DFT results

Task: estimate the r2SCAN+D3(BJ) result for substitutional N on the O site in CaSeO4 (I41/a, #88) (1 of 16 replaced).
Answer: net spin moment of the cell 1 μB and largest spin moment on one atom 0.567 μB

Task: estimate the DFT-PBE result for substitutional Cd on the Ga site in a sheet of ordered In0.5Ga0.5Te (1 of 9 replaced) (remark: doubtful).
Answer: net spin moment of the cell 0.500 μB and largest spin moment on one atom 0.042 μB

Q: What does DFT-PBEsol give for Se substituting for P in B6P (R-3m) (1 in 4) (remark: doubtful)?
A: The net spin moment of the cell is 0.220 μB and the largest spin moment on one atom is 0.061 μB.

Q: What does DFT-PBEsol give for N substituting for O (next to 1 Pd) in Sr2PdO3 (Immm) (1 in 15)?
A: The net spin moment of the cell is 1 μB and the largest spin moment on one atom is 0.395 μB.

Task: estimate the rev-vdW-DF2 result for substitutional Cr on the Ni site in H2NiO2 (P-3m1, #164) (1 of 9 replaced).
Answer: net spin moment of the cell 18 μB and largest spin moment on one atom 2.837 μB

Q: What does DFT-PBE give for the neutral B interstitial in filled skutterudite Fe4LaSb12 (34-atom supercell) (remark: doubtful)?
A: The net spin moment of the cell is 0.710 μB and the largest spin moment on one atom is 0.276 μB.

Task: estimate the DFT-PBEsol result for a neutral W-site vacancy in ReO3-type WO3 (32-atom supercell).
Answer: net spin moment of the cell 6 μB

Q: What does DFT-PBEsol give for a neutral Mg-site vacancy (site 2 of 2) in ordered Mg0.6Zn0.4O (R-3m, #166) (40-atom supercell)?
A: The net spin moment of the cell is 1.97 μB and the largest spin moment on one atom is 0.221 μB.

Q: What does PBE+D3 give for substitutional Te on the Cl site (site 2 of 2) in RbCsO6Cl2 (R3m, #160) (1 of 6 replaced)?
A: The net spin moment of the cell is 1 μB and the largest spin moment on one atom is 0.244 μB.

Q: What does DFT-PBEsol give for substitutional La on the Ca site in NbBiCa2O6 (Amm2, #38) (1 of 8 replaced)?
A: The net spin moment of the cell is 1 μB and the largest spin moment on one atom is 0.072 μB.

Task: estimate the RPBE+D3 result for substitutional Pb on the Al site (site 2 of 3) in ordered Al1.5Ga0.5O3 (R3, #146) (1 of 12 replaced).
Answer: net spin moment of the cell 0.990 μB and largest spin moment on one atom 0.242 μB

Task: estimate the RPBE result for substitutional C on the N site (next to 2 Ge and 2 Hf) in Hf3Ge3N8 (Imm2, #44) (with 12.5% carbon).
Answer: net spin moment of the cell 0.999 μB and largest spin moment on one atom 0.534 μB